Computed values

compound & space group & method & result \\
\hline
MoPtSe$_8$VW & P2 & r²SCAN+rVV10 & mean distance from Pt to its 6 nearest neighbours 2.502 Å; mean distance from W to its 6 nearest neighbours 2.555 Å \\
Pt$_3$Se$_8$Ti & P2/m & r²SCAN+D3(BJ) & mean distance from Pt to its 6 nearest neighbours 2.513 Å \\
HfPt$_2$Se$_8$Ti & P2/m & r²SCAN+D3(BJ) & mean distance from Pt to its 6 nearest neighbours 2.536 Å; mean distance from Hf to its 6 nearest neighbours 2.648 Å \\
PtSSeSnTe$_4$Zr & Cm & DFT-PBEsol & mean distance from Pt to its 6 nearest neighbours 2.651 Å; mean distance from Zr to its 6 nearest neighbours 2.804 Å \\